DFT results

Crystal, Space group, System, Method, Remark, Net spin on the atom (in its Voronoi cell) [electrons]
diamond cubic Si, -, "zinc–germanium complex (Zn_Si–Ge_Si), charge +1, spin 3/2, about C3v symmetry, nucleus: Si with 3 Si at 2.34 Å and 1 Zn at 2.44 Å, 2.44 Å from the atom with the most spin, mean of 3 alike", PBEsol on HSE06 geometries, the ground state is unsure; probably depends on the cell's size; sensitive to the k-mesh, 0.167
β-Si3N4, P63/m, "As on N's site, charge -3, spin 1/2, on the N site with 3 Si at a mean 1.74 Å, about C1 symmetry, nucleus: Si with 4 N at 1.71 to 1.75 Å, 3.44 Å from the atom with the most spin", r2SCAN on HSE06 geometries, this charge is never the stable one, 0.007
4H-SiC, "P6_3mc, hexagonal", "copper substituting for silicon, 4H polytype, charge 0, spin 3/2, on the hexagonal site of Si, about C3v symmetry, nucleus: Si with 4 C at 1.86 to 1.90 Å, 3.1 Å from the atom with the most spin, mean of 3 alike", PBEsol on HSE06 geometries, -, 0.017
alpha-quartz SiO2, P3221, "As on Si's site next to a vacancy of Si, charge 0, spin 1/2, about C1 symmetry, nucleus: Si with 4 O at 1.60 to 1.69 Å, 2.44 Å from the atom with the most spin", DD-PBE0 on HSE06 geometries, -, 0.003